{"compound": "cubic BaSrIn(110) slab", "space_group": "F-43m, cubic", "system": "14.4 Å thick layer", "method": "GGA-PBEsol", "work function Φ [eV]": 2.76}